Computed values

Au2MnMg (Fm-3m, #225), (110) surface plane, 4.5 Å film by r2SCAN → surface energy σ 1.00 J/m^2
In2ZrF6 (C2/m) by HSE06 → computed minimum direct band gap 4.327 eV
Hg5CdS3Se3 (Cm, #8) by Stillinger-Weber (force field) → G_VRH 23.30 GPa, VRH-averaged elastic modulus E 61.83 GPa, highest phonon frequency at q = 0 for the cell used in the calculation 341.1 cm^-1, mixing enthalpy with respect to R3m Hg2SSe and R3m Cd2SSe -1.494 meV/atom, νH 0.327, longitudinal wave velocity of the polycrystalline aggregate 3.459 km/s
In2GaP3 (P21), Al substituting for Ga, 1 in 4 by r2SCAN → unit-cell parameter a 4.051 Å, cell parameter along the b axis 6.673 Å, c 10.77 Å, ⟨dNN⟩ (dopant site, 4-fold coordination) 2.396 Å, relative change in volume per atom 0.048 %
GaPdZr2 (P4/mmm, #123) by SevenNet-l3i5 (machine-learned potential) (remark: doubtful: it relaxed to a cell whose proportions differ from the given one's by over 8%) → elastic tensor component C44 31.31 GPa, νH 0.428
Ni2PtB (Cmcm, #63), (010) surface plane, 8.3 Å film by LDA (remark: doubtful: it includes the strain energy of another functional's geometry) → surface energy σ 2.50 J/m^2
Nb3TaAs2P2 (C2, #5), neutral V_P, 32-atom cell, from the pure elements by HSE06 (remark: doubtful: it includes the strain energy of another functional's geometry) → formation energy 4.93 eV
ZnHg3CdTe5 (Imm2, #44) by Stillinger-Weber (force field) → G_VRH 16.32 GPa, VRH-averaged elastic modulus E 43.62 GPa, νH 0.336, longitudinal wave velocity of the polycrystalline aggregate 3.027 km/s, aggregate shear-wave velocity VS 1.504 km/s, θD^el 157.3 K
Mo4Ta3, (001)-oriented slab, about 11 Å thick ({100} on the underlying cubic axes), with Nb for the outermost Mo by PBEsol → E_vac − EF 4.06 eV
AlIn3P3As (Pmm2, #25), neutral V_As, 32-atom cell by r2SCAN → average outward movement of the atoms coordinating the defect site -0.281 Å, maximum displacement of a host atom from its unrelaxed position 0.521 Å
Ag9Ga2Sn16 (Cm), close pair by PBEsol (remark: doubtful) → pair interaction energy E_int (negative values indicate attraction) 0.015 eV
Co2IrW (Ama2, #40), Mn_Co (next to 6 Co, 2 Ir and 4 W), 1 in 16 by PBEsol → unit-cell parameter a 4.185 Å, cell parameter along the b axis 9.104 Å, c 5.200 Å, ⟨dNN⟩ (dopant site, 12-fold coordination) 2.583 Å, relative change in volume per atom 0.040 %
HfLa2O5 (C2/c, #15), neutral Hf_i, 48-atom cell by vdW-DF-cx → total spin magnetic moment of the cell 2 Bohr magnetons
TaNb4 (I4/m), (001) surface, 9.8 Å film by HSE06 (remark: doubtful: it includes the strain energy of another functional's geometry) → surface energy σ 2.42 J/m^2
AuLiH2 (R-3m, #166), (10-10) surface plane, 9.1 Å film by PBEsol (remark: doubtful) → E_vac − EF 4.14 eV
LaMgNO (Pca2_1, #29), neutral Mg_La, 32-atom cell by r²SCANh (remark: doubtful) → total spin magnetic moment of the cell 1 Bohr magnetons
VMo2O6 (P4_2/mnm, #136), (001) surface plane, 12.5 Å film by AM05 (remark: doubtful: it includes the strain energy of another functional's geometry) → surface energy σ 1.48 J/m^2
Ni7CuAg2Ca2 (Pm, #6) by PBEsol+DMFT → computed band-gap energy 0.00 eV
PtRu6Ta5 (Immm, #71), (001) surface plane, 19.0 Å film by PBEsol → E_vac − EF 4.75 eV
chalcopyrite AgInS2 (I-42d), Na substituting for Ag, 10% Na by PBEsol → computed largest eigenvalue gap in the neighborhood of the Fermi level 0.372 eV, computed HOMO-LUMO gap 0.372 eV; vs measured: undoped AgInS2 (chalcopyrite, I-42d): band gap 1.87 eV (300 K)
In5P3Sb2 (C2), (100) surface, 14.5 Å film by r²SCAN+D3(BJ) → computed band-gap energy 1.10 eV
AlGaAsSb (P-4m2, #115), neutral Sb_Al (next to 4 As), 32-atom cell, from the pure elements by r2SCAN → formation energy 2.71 eV
Sc2Y3 (C2/c, #15) by HSE06 (remark: doubtful: it includes the strain energy of another functional's geometry) → E_form 0.03 eV/atom
Au2Sc2Mg (P4/mbm, #127), (100) surface plane, 15.3 Å film by r2SCAN → surface energy σ 1.53 J/m^2